formula & system & theory & remark & result \\
\hline
pristine Ag(111) & ordered monolayer of the phosphonic acid C4H11O3P (R-PO(OH)2 → RPO3* + H2, R = butyl), grafting density 3.97 molecules/nm², 2 per simulation cell & optB88-vdW on rev-vdW-DF2 geometries & not checked against measurements & ΔE$_{rxn}$ per molecule (vs uncoated surface + gas, negative if favourable) -0.27 eV \\
pristine (10$\bar{1}$0) face of AlN & ordered monolayer of the phosphonic acid C12H27O3P (R-PO(OH)2 → RPO3H* + H*, R = dodecyl, H* on a surface anion), grafting density 3.24 molecules/nm², 1 per simulation cell & rev-vdW-DF2 & not checked against measurements; protons moved, so the layer isn't quite the equation's product & ΔE$_{rxn}$ per molecule (vs uncoated surface + gas, negative if favourable) -7.40 eV; energy change per unit area on reaction of the gas with the uncoated surface (negative if energy is released) -24.0 eV/nm² \\